Compound; Space group; System; Method; Remark; Result
silicon; Fd-3m, cubic; ordered Zn-for-Si substitution (1 per 16 Si sites), electrically neutral F-43m cell of Si15Zn, tensile test along [111], fully relaxed apart from the imposed strain; HSE06 on r²SCAN geometries; on a coarse k-mesh that may miss the band edges; band gap (from the highest filled to the lowest empty level, so zero if the guest adds carriers, at r2SCAN's highest stress) 0.00 eV
the Σ59 (7-13)[11-2] symmetric tilt grain boundary in diamond-cubic Ge; -; -; r²SCAN; from thin grains and few k-points, so it can be tenths of an eV off; calculated band gap 0.33 eV
AlN; P63mc; ordered alloy with C on 1 of 8 Al sites, wurtzite structure, neutral Al7CN8 cell of symmetry P3m1, in tension along [0001], other stresses relaxed; r²SCAN; "run without spin, though a magnetic state lies lower at the highest stress; on a k-mesh that may miss the band edges; past the peak, where the crystal may have given way"; calculated band gap (from the highest filled to the lowest empty level, so zero if the guest adds carriers, at 8.8% tensile strain) 0.00 eV
GaAs; F-43m; in uniaxial strain normal to (110), lateral lattice held; r²SCAN; on a coarse k-mesh that may miss the band edges; band gap (at r2SCAN's highest stress) 0.12 eV
Σ5 (430)/(100)[001] asymmetric tilt grain boundary in diamond-cubic C; -; -; r²SCAN; from thin grains and few k-points, so it can be tenths of an eV off; calculated band gap 4.16 eV
GaN; P63mc; ordered alloy with Sc on 1 of 2 Ga sites, wurtzite structure, neutral GaScN2 cell of symmetry P3m1, Sc fills whole (0001) planes, in shear on (10-10) along [-12-10], other stresses relaxed; HSE06 on r²SCAN geometries; on a coarse k-mesh that may miss the band edges; band gap (from the highest filled to the lowest empty level, so zero if the guest adds carriers, at r2SCAN's highest stress) 2.75 eV
cubic indium phosphide; F-43m, cubic; [110] tensile deformation with full transverse and shear relaxation; HSE06 on r²SCAN geometries; on a coarse k-mesh that may miss the band edges; band gap (at r2SCAN's highest stress) 0.38 eV
(-103) twin boundary of monoclinic HfO2; -; -; HSE; "from thin grains and few k-points, so it can be tenths of an eV off; the two grains' band edges are offset, which narrows the gap; a lower structure may exist; may depend on the cell's size"; "calculated band gap 5.31 eV; highest occupied level relative to the bulk valence band maximum 0.18 eV; lowest empty level relative to the bulk conduction band minimum -0.17 eV"
rhombohedral lithium tantalate; R3c, rhombohedral; LiNbO3-type, uniaxial tension along [2-1-10], other stress components relaxed; r²SCAN; on a coarse k-mesh that may miss the band edges; band gap (at r2SCAN's highest stress) 4.16 eV
MgO; Fm-3m; cleavage on the (210) plane, cut between atomic planes 0.94 Å apart, with Mg and O outermost on both sides; r²SCAN; on a k-mesh that may miss the band edges; "calculated band gap (at a rigid opening of 1.05 Å) 4.08 eV; calculated band gap (at a rigid opening of 1.4 Å) 3.61 eV; calculated band gap (at a rigid opening of 1.9 Å) 3.16 eV; calculated band gap (at a rigid opening of 2.6 Å) 2.85 eV; calculated band gap (at a rigid opening of 3.6 Å) 2.78 eV"